hydroxylated α-cristobalite SiO2(101) (single silanols, 4.9 OH/nm²), surface O atom (bonded to Si, and to B of the adsorbate; 0.3 Å below the adsorbate-free surface's top heavy atom) beside the adsorbed product of the step B-O-H* + Hf(NMe2)4 → B-O-Hf(NMe2)3* + HNMe2 (earlier: BCl3 binds at O-H and loses Cl as HCl, then H2O replaces the grafted group's Cl with OH, releasing HCl (twice)), coverage 0.61 per nm² | PBEsol ΔSCF on r2SCAN+rVV10 geometries (remark: its lab check passed, but had no case like this; the product may have lower forms) | O 1s binding energy (referenced to the vacuum level of the adsorbate-free surface, calibrated to one measured line) 537.91 eV | O 1s binding energy shift relative to the substrate peak -0.04 eV
amorphous InGaZnO4 with 6.9 OH per nm², surface O atom (bonded to H and Ga, and to Si of the adsorbate; 0.2 Å above the adsorbate-free surface's top heavy atom) beside intact adsorbed SiH2I2, coverage 0.86 per nm² | r2SCAN ΔSCF on r2SCAN+rVV10 geometries (remark: its lab check passed, but had no case like this; one small patch, and a learned potential made the glass; the surface is metastable, as it has a lower form; at best metastable, as a reacted form is lower) | O 1s binding energy (referenced to the vacuum level of the adsorbate-free surface, calibrated to one measured line) 538.47 eV | O 1s binding energy shift relative to the substrate peak 3.92 eV | O 1s initial-state shift vs. the substrate line 2.49 eV | final-state contribution to the O 1s core-level shift relative to the substrate peak 1.43 eV
NH2- and NH-covered beta-phase Si3N4(0001) (6.0 and 6.0 per nm², respectively), O atom (in C13H17HfO; bonded to C and Hf; accepting an H bond from N) of the adsorbed product of the step N-H* + Hf(MeCp)2Me(OMe) → N-Hf(MeCp)2(OMe)* + CH4, coverage 0.67 per nm² | r2SCAN ΔSCF on r2SCAN+rVV10 geometries (remark: its lab check passed, but had no case like this; the product may have lower forms) | O 1s binding energy (referenced to the vacuum level of the adsorbate-free surface, calibrated to one measured line) 535.59 eV
Mo(110) surface with a 1/2 ML (2×1) oxygen overlayer in threefold sites, O atom (in CHO2; bonded to C, and to 2 Mo of the surface) of reacted HCOOH (split into CHO2 (on Mo) and H (on O)), coverage 0.89 per nm² | r2SCAN ΔSCF on r2SCAN+rVV10 geometries (remark: other products may be lower) | O 1s BE (vs. EF, one-point calibration to experiment) 532.14 eV
amorphous Al2O3 with 7.2 OH per nm², surface O atom (bonded to 2 H; accepting 2 H bonds from O, donating an H bond to O; 0.5 Å above the adsorbate-free surface's top heavy atom) beside reacted MeCHO (bonded to the surface, from which H2O came loose), coverage 0.90 per nm² | HSE06 ΔSCF on r2SCAN+rVV10 geometries (remark: one small patch, and a learned potential made the glass; the surface is metastable, as it has a lower form; other products may be lower) | O 1s binding energy (referenced to the vacuum level of the adsorbate-free surface, calibrated to one measured line) 538.28 eV | O 1s binding energy shift relative to the substrate peak 2.29 eV
metal–insulator–metal stack of o-Hf0.5Zr0.5O2 and two W(001) contacts, enriched in oxygen by 6.0 atoms per nm², O atom (bonded to 2 Zr at 2.02 to 2.04 Å and 1 W at 2.17 Å; 2.7 Å from the defect's centre; 2.1 Å into the orthorhombic Hf0.5Zr0.5O2 from the electrode's outer plane that the polarization points towards) at Cl on O's site (1.5 Å into the orthorhombic Hf0.5Zr0.5O2 from the electrode's outer plane that the polarization points towards) in a stack | LAK ΔSCF on r2SCAN geometries (remark: atoms' shifts narrowly missed their lab check; one small model of the interface; the stack has a lower, rebuilt form; includes a wider rearrangement of the stack; the oxide's binding energies are probably too high) | O 1s BE (vs. EF, calibrated to one measured line) 530.32 eV
amorphous HfO2 with 6.7 OH per nm², O atom (in ClMoO2; bonded to Mo) of the adsorbed product of the step O-H* + MoO2Cl2 → O-MoO2Cl* + HCl, coverage 0.84 per nm² | HSE06 ΔSCF on r2SCAN+rVV10 geometries (remark: its lab check passed, but had no case like this; one small patch, and a learned potential made the glass; the product may have lower forms) | O 1s binding energy (referenced to the vacuum level of the adsorbate-free surface, calibrated to one measured line) 535.44 eV | O 1s binding energy shift relative to the substrate peak 1.09 eV
amorphous HfO2 sandwiched between TiN(001) electrodes with 5.2 additional O atoms/nm², O atom (bonded to 1 Ti at 1.80 Å and 2 Hf at 2.10 to 2.50 Å; 2.8 Å from the defect's centre; 1.9 Å into the amorphous HfO2 from the electrode's outer plane) at O on N's site (in the electrode's outer plane) in a stack | LAK ΔSCF on r2SCAN geometries (remark: atoms' shifts narrowly missed their lab check; one small model of the interface; the stack has a lower, rebuilt form; the oxide's binding energies are probably too high) | O 1s BE (vs. EF, calibrated to one measured line) 529.72 eV
hydroxylated wz-ZnO(0001) (5.6 μ-OH nm⁻²), surface O atom (bonded to H and Zn; accepting an H bond from O; 0.6 Å above the adsorbate-free surface's top heavy atom) beside the adsorbed product of the step O-H* + HfCl4 → O-HfCl3* + HCl, coverage 0.92 per nm² | PBEsol ΔSCF on r2SCAN+rVV10 geometries (remark: its lab check passed, but had no case like this; the slab has an unscreened polarization field; the slab's own field lowers the top's lines by roughly 0.2 eV against the substrate's; the product may have lower forms) | O 1s binding energy (referenced to the vacuum level of the adsorbate-free surface, calibrated to one measured line) 534.10 eV | O 1s binding energy shift relative to the substrate peak 0.57 eV